Calculated properties

Task: estimate the DFT (r2SCAN) result for HfZn$_{16}$ [Cmcm, orthorhombic].
Answer: calculated band-gap energy 0.00 eV

Q: What does DFT (r2SCAN) give for Sr2Al9 [R-3c]?
A: The calculated band-gap energy is 0.00 eV.